LiNbO3 in R3c, no. 161, structure type LiNbO3, tensile axis ∥ [2-1-13], other σij = 0 by r²SCAN (remark: on a k-mesh that may miss the band edges) -> theoretical band gap (at 0% tensile strain) 4.00 eV, theoretical band gap (at 1% tensile strain) 3.99 eV, theoretical band gap (at 2.5% tensile strain) 3.93 eV, theoretical band gap (at 5% tensile strain) 3.84 eV, theoretical band gap (at 7.5% tensile strain) 3.77 eV, theoretical band gap (at 8.8% tensile strain) 3.71 eV
LiF in Fm-3m, no. 225 by r²SCAN (remark: on a k-mesh that may miss the band edges) -> theoretical band gap 10.31 eV [measured: band gap = 14.0 eV]
Ge in Fd-3m, no. 227, ordered Si-for-Ge substitution (1 per 2 Ge sites), F-43m GeSi cell, zero net charge, [111] tensile loading, transverse and shear stresses relaxed by r²SCAN (remark: on a k-mesh that may miss the band edges) -> theoretical band gap (from the highest filled to the lowest empty level, so zero if the guest adds carriers, at 12.5% tensile strain) 0.00 eV, theoretical band gap (from the highest filled to the lowest empty level, so zero if the guest adds carriers, at 15% tensile strain) 0.00 eV, theoretical band gap (from the highest filled to the lowest empty level, so zero if the guest adds carriers, at 17.5% tensile strain) 0.00 eV, theoretical band gap (from the highest filled to the lowest empty level, so zero if the guest adds carriers, at 20% tensile strain) 0.00 eV, theoretical band gap (from the highest filled to the lowest empty level, so zero if the guest adds carriers, at 22.5% tensile strain) 0.00 eV
C in Fd-3m, no. 227, tensile loading in the [211] direction, uniaxial stress state by r²SCAN (remark: on a coarse k-mesh that may miss the band edges) -> band gap (at r2SCAN's highest stress) 1.82 eV
Σ5 (430)/(100)[001] asymmetric tilt grain boundary in diamond-cubic Si by r²SCAN (remark: from thin grains and few k-points, so it can be tenths of an eV off) -> theoretical band gap 0.91 eV
InP in F-43m, no. 216, brittle cleavage parallel to the (110) crystallographic plane, cleaved between atomic layers 2.09 Å apart, each surface terminated by both In and P by r²SCAN (remark: on a k-mesh that may miss the band edges) -> theoretical band gap (at a rigid opening of 1.05 Å) 0.66 eV, theoretical band gap (at a rigid opening of 1.4 Å) 0.56 eV, theoretical band gap (at a rigid opening of 1.9 Å) 0.48 eV, theoretical band gap (at a rigid opening of 2.6 Å) 0.46 eV, theoretical band gap (at a rigid opening of 3.6 Å) 0.50 eV
BN in F-43m, no. 216, pure shear stress on the (111) plane in the [11-2] direction by r²SCAN (remark: on a k-mesh that may miss the band edges) -> theoretical band gap (at 0% shear strain) 4.98 eV, theoretical band gap (at 1.4% shear strain) 4.78 eV, theoretical band gap (at 3.5% shear strain) 4.47 eV, theoretical band gap (at 7% shear strain) 3.96 eV, theoretical band gap (at 10.5% shear strain) 3.48 eV, theoretical band gap (at 14% shear strain) 3.02 eV
GaN in P63mc, wurtzite structure, in shear on (0001) along [1-100], other stresses relaxed by r²SCAN (remark: on a k-mesh that may miss the band edges) -> theoretical band gap (at 17.5% shear strain) 1.65 eV, theoretical band gap (at 21% shear strain) 1.51 eV, theoretical band gap (at 24.5% shear strain) 1.39 eV, theoretical band gap (at 28% shear strain) 1.28 eV, theoretical band gap (at 31.5% shear strain) 1.18 eV, theoretical band gap (at 33.3% shear strain) 1.14 eV